DFT results

TaTi3Si4 (Pmmm) by AM05 -> DOS within ~0.4 eV of E_F 0.599 states/eV per atom